Computed values

At the DFT-PBEsol level, Ca2ZnPtN [#123] shows a lowest zone-center optical phonon frequency (negative if imaginary) of 22.54 cm⁻¹.
According to PET-OMAD-S (machine-learned potential), In2GaBi3 [#8] has a lowest zone-center optical phonon frequency (negative if imaginary) of 13.57 cm⁻¹.
At the DFT (r2SCAN) level, B2 CoGa (ε = +2% along [001], all other strain components zero) shows a lowest zone-center optical phonon frequency (negative if imaginary) of 233.2 cm⁻¹.
According to DFT-PBEsol, Tl (thallium) [#194] has a lowest zone-center optical phonon frequency (negative if imaginary) of 32.61 cm⁻¹.
At the DFT (r2SCAN) level, Cd4MgTe5 [#44] shows a lowest zone-center optical phonon frequency (negative if imaginary) of 29.40 cm⁻¹, a κ_l,avg (300 K) of 4.332 W m-1 K-1 and an average κ_L at room temperature (isotopically pure) of 4.393 W m-1 K-1.
According to SevenNet-0 (machine-learned potential), Ag2In [#63] ((001) biaxial strain, ε_∥ = +1.5%, ε_⊥ = 0) has a lowest zone-center optical phonon frequency (negative if imaginary) of 43.17 cm⁻¹.
At the hybrid DFT (HSE06) level, Al4N3Sb [#6] shows a lowest zone-center optical phonon frequency (negative if imaginary) of 87.28 cm⁻¹.
At the MACE-MPA-0 (machine-learned potential) level, MnP-type nickel germanide ((001) in-plane biaxial strain of -1%) shows a lowest zone-center optical phonon frequency (negative if imaginary) of 95.56 cm⁻¹.
According to MACE-MPA-0 (machine-learned potential), InCu5Sn2 [#38] has a lowest zone-center optical phonon frequency (negative if imaginary) of 45.78 cm⁻¹.
According to DFT-PBEsol, HfIr7 [#225] has a lowest zone-center optical phonon frequency (negative if imaginary) of 99.55 cm⁻¹, an electron-phonon coupling constant λ of 0.405 and an electronic mean free path at room temperature of 8.681 nm.
According to optB88-vdW, MgO2 (magnesium peroxide) [#205] ((001) in-plane biaxial strain of -3%) has a lowest zone-center optical phonon frequency (negative if imaginary) of 211.8 cm⁻¹.
According to rVV10, WRe2O8 [#164] has a lowest zone-center optical phonon frequency (negative if imaginary) of 59.00 cm⁻¹.
At the hybrid DFT (HSE06) level, TaPt [#51] (ε = +2% along [001], all other strain components zero) shows a lowest zone-center optical phonon frequency (negative if imaginary) of 43.96 cm⁻¹.
At the PET-OMat-S (machine-learned potential) level, CdSnZn2Te4 [#82] (uniaxial [001] strain of +1.5%) shows a lowest zone-center optical phonon frequency (negative if imaginary) of 46.49 cm⁻¹.
According to PET-MAD-S 1.6 (machine-learned potential), ZrAuZn4 [P6/mmm] (+1.6% biaxial strain in the (11-20) plane, other dimensions held) has a lowest zone-center optical phonon frequency (negative if imaginary) of 66.09 cm⁻¹.
According to HISS+SOC, Ti3TaIn2 [#123] (under an applied pressure of 10 GPa) has a lowest zone-center optical phonon frequency (negative if imaginary) of 110.7 cm⁻¹.